Calculations on the gas-phase reaction InHF2 → InHF + F with ωB97M(2)//PBE0-D3(BJ) (remark: not checked against measurements) yield a bond strength as the dissociation enthalpy at T = 298 K of 465.5 kJ/mol.
With CCSD(T)//PBE0-D3(BJ), we obtain for the gas-phase reaction BiMe2(hmds) → BiMe2 + hmds (hmds: bis(trimethylsilyl)amido) (remark: not checked against measurements) a bond strength as the dissociation enthalpy at T = 298 K of 261.8 kJ/mol.
With ωB97M-V//PBE0-D3(BJ), we obtain for the gas-phase reaction TiCl3(O2CH) → TiCl3 + O2CH (remark: not checked against measurements) a bond strength as the dissociation enthalpy at T = 298 K of 366.8 kJ/mol, a reaction free energy at 298 K and 1 bar of 314 kJ/mol, a reaction free energy at 500 K and 1 bar of 278 kJ/mol and a reaction free energy at 700 K and 1 bar of 242 kJ/mol.
With ωB97M-V//PBE0-D3(BJ), we obtain for the gas-phase reaction Pt(hfac)2 → Pt(hfac) + hfac (hfac: hexafluoroacetylacetonato) (remark: not checked against measurements) a bond strength as the dissociation enthalpy at T = 298 K of 460.6 kJ/mol, a reaction free energy at 298 K and 1 bar of 384 kJ/mol, a reaction free energy at 500 K and 1 bar of 331 kJ/mol and a reaction free energy at 700 K and 1 bar of 278 kJ/mol.
Calculations on the gas-phase reaction Cu(hfac)2(py) → Cu(hfac)2 + pyridine (hfac: hexafluoroacetylacetonato, py: pyridine) with r2SCAN-D4//PBE0-D3(BJ) (remark: this method missed its lab check) yield a bond strength as the dissociation enthalpy at T = 298 K of 73.3 kJ/mol.
Calculations on the gas-phase reaction WOCl4(py) → WOCl4 + pyridine (py: pyridine) with CCSD(T)//PBE0-D3(BJ) yield a bond strength as the dissociation enthalpy at T = 298 K of 104.2 kJ/mol.
Calculations on the gas-phase reaction AlMe2Cl(SMe2) → AlMe2Cl + Me2S with PBE0-D3(BJ) (remark: this method missed its lab check) yield a bond strength as the dissociation enthalpy at T = 298 K of 93.9 kJ/mol and an entropy of reaction at 298 K and 1 bar of 168 J/(mol K).
Calculations on the gas-phase reaction SrCp2 → SrCp + Cp with ωB97M-V//PBE0-D3(BJ) (remark: not checked against measurements) yield a bond strength as the dissociation enthalpy at T = 298 K of 383.2 kJ/mol, a reaction free energy at 298 K and 1 bar of 332 kJ/mol, a reaction free energy at 500 K and 1 bar of 295 kJ/mol and a reaction free energy at 700 K and 1 bar of 259 kJ/mol.
With ωB97M(2)//PBE0-D3(BJ), we obtain for the gas-phase reaction S(OMe)2 → S(OMe) + OMe (remark: not checked against measurements) a bond strength as the dissociation enthalpy at T = 298 K of 269.3 kJ/mol.
With PBE0-D3(BJ), we obtain for the gas-phase reaction Mg(NHtBu)2 → Mg(NHtBu) + NHtBu (remark: not checked against measurements) a bond strength as the dissociation enthalpy at T = 298 K of 304.7 kJ/mol and an entropy of reaction at 298 K and 1 bar of 183 J/(mol K).
Calculations on the gas-phase reaction Ir(allyl)(C2H4)2 → Ir(allyl)(C2H4) + C2H4 with ωB97M-V//PBE0-D3(BJ) (remark: not checked against measurements) yield a bond strength as the dissociation enthalpy at T = 298 K of 154.8 kJ/mol, a reaction free energy at 298 K and 1 bar of 102 kJ/mol, a reaction free energy at 500 K and 1 bar of 67 kJ/mol and a reaction free energy at 700 K and 1 bar of 33 kJ/mol.
With PBE0-D3(BJ), we obtain for the gas-phase reaction SiF4(CO) → SiF4 + CO (remark: not checked against measurements; a ligand is only loosely held) a bond strength as the dissociation enthalpy at T = 298 K of 3.7 kJ/mol and an entropy of reaction at 298 K and 1 bar of 97 J/(mol K).
With ωB97M(2)//PBE0-D3(BJ), we obtain for the gas-phase reaction SnCl2(OH2) → SnCl2 + H2O (remark: not checked against measurements) a bond strength as the dissociation enthalpy at T = 298 K of 63.0 kJ/mol.
With ωB97M-V//PBE0-D3(BJ), we obtain for the gas-phase reaction Si(NMe2)3(OPh) → Si(NMe2)3 + OPh (remark: not checked against measurements) a bond strength as the dissociation enthalpy at T = 298 K of 451.1 kJ/mol, a reaction free energy at 298 K and 1 bar of 389 kJ/mol, a reaction free energy at 500 K and 1 bar of 344 kJ/mol and a reaction free energy at 700 K and 1 bar of 300 kJ/mol.
With ωB97M(2)//PBE0-D3(BJ), we obtain for the gas-phase reaction GeCl3(dmp) → GeCl3 + dmp (dmp: 3-dimethylaminopropyl) (remark: not checked against measurements) a bond strength as the dissociation enthalpy at T = 298 K of 344.6 kJ/mol.
Calculations on the gas-phase reaction BH2(NEt2) → BH2 + NEt2 with r2SCAN-D4//PBE0-D3(BJ) (remark: not checked against measurements) yield a bond strength as the dissociation enthalpy at T = 298 K of 515.4 kJ/mol.
With CCSD(T)//PBE0-D3(BJ), we obtain for the gas-phase reaction SOCl2 → SOCl + Cl (remark: not checked against measurements) a bond strength as the dissociation enthalpy at T = 298 K of 205.9 kJ/mol.
Calculations on the gas-phase reaction InH2(SiH3) → InH2 + SiH3 with r2SCAN-D4//PBE0-D3(BJ) (remark: not checked against measurements) yield a bond strength as the dissociation enthalpy at T = 298 K of 242.7 kJ/mol.
With ωB97M-V//PBE0-D3(BJ), we obtain for the gas-phase reaction La(C5Me5)3 → La(C5Me5)2 + C5Me5 (remark: not checked against measurements; the functionals disagree widely) a bond strength as the dissociation enthalpy at T = 298 K of 316.0 kJ/mol, a reaction free energy at 298 K and 1 bar of 233 kJ/mol, a reaction free energy at 500 K and 1 bar of 178 kJ/mol and a reaction free energy at 700 K and 1 bar of 123 kJ/mol.
Calculations on the gas-phase reaction Se(NiPr2)2 → Se(NiPr2) + NiPr2 with CCSD(T)//PBE0-D3(BJ) (remark: not checked against measurements) yield a bond strength as the dissociation enthalpy at T = 298 K of 158.2 kJ/mol.
With ωB97M-V//PBE0-D3(BJ), we obtain for the gas-phase reaction Y(triaz)3 → Y(triaz)2 + triaz (triaz: 1,3-diisopropyltriazenido) (remark: not checked against measurements; the functionals disagree widely) a bond strength as the dissociation enthalpy at T = 298 K of 507.1 kJ/mol, a reaction free energy at 298 K and 1 bar of 430 kJ/mol, a reaction free energy at 500 K and 1 bar of 374 kJ/mol and a reaction free energy at 700 K and 1 bar of 317 kJ/mol.
With PBE0-D3(BJ), we obtain for the gas-phase reaction ZnCl(NEtMe) → ZnCl + NEtMe (remark: not checked against measurements) a bond strength as the dissociation enthalpy at T = 298 K of 266.8 kJ/mol and an entropy of reaction at 298 K and 1 bar of 166 J/(mol K).
With ωB97M-V//PBE0-D3(BJ), we obtain for the gas-phase reaction BCpCl2 → BCpCl + Cl (remark: not checked against measurements) a bond strength as the dissociation enthalpy at T = 298 K of 489.0 kJ/mol, a reaction free energy at 298 K and 1 bar of 451 kJ/mol, a reaction free energy at 500 K and 1 bar of 423 kJ/mol and a reaction free energy at 700 K and 1 bar of 394 kJ/mol.
With PBE0-D3(BJ), we obtain for the gas-phase reaction Ge2H6 → GeH3 + GeH3 a bond strength as the dissociation enthalpy at T = 298 K of 285.5 kJ/mol and an entropy of reaction at 298 K and 1 bar of 161 J/(mol K).